Computed values

Zr2MoSi2 [P4/mbm, #127], neutral vacant Mo site (Va(Mo)), supercell of 30 atoms by TPSS → density of electronic states g(E) within roughly 0.4 eV on either side of the Fermi level 0.431 states/eV per atom
ZrAg2 [I4/mmm, #139], Ta dopant on a Zr site (Ta(Zr)), 1 out of 9 by HSEsol → density of electronic states g(E) within roughly 0.4 eV on either side of the Fermi level 0.335 states/eV per atom
Fe3As [Pm-3n, #223], neutral Fe-on-As antisite defect (Fe(As)), supercell of 32 atoms by r2SCAN+rVV10 → density of electronic states g(E) within roughly 0.4 eV on either side of the Fermi level 0.460 states/eV per atom, spin polarization around the Fermi energy -39.32 %, total spin magnetic moment of the cell 67.4 μ_B, maximum atom-resolved spin moment 2.979 μ_B
Pd6NiIn5 [Immm] by r2SCAN+rVV10 → density of electronic states g(E) within roughly 0.4 eV on either side of the Fermi level 0.490 states/eV per atom
Ta7Ir [Pm-3] by MS-PBEl → density of electronic states g(E) within roughly 0.4 eV on either side of the Fermi level 0.858 states/eV per atom
Cu9Zn2Ge [P4/mmm, #123], neutral vacant Cu site (Va(Cu)) (site 3 of 4), supercell of 48 atoms by r2SCAN+D3(BJ)-ATM → density of electronic states g(E) within roughly 0.4 eV on either side of the Fermi level 0.282 states/eV per atom
Hf2WTiO8 [C2], neutral O vacancy (next to 2 Hf and 1 Ti), 36-atom cell by r2SCAN+D3(BJ) → density of electronic states g(E) within roughly 0.4 eV on either side of the Fermi level 0.227 states/eV per atom, spin polarization around the Fermi energy 79.84 %, total spin magnetic moment of the cell 5.948 μ_B, maximum atom-resolved spin moment 0.697 μ_B
RuPt4Pd [P4/mmm, #123] by DFT-HSE06 → density of electronic states g(E) within roughly 0.4 eV on either side of the Fermi level 0.939 states/eV per atom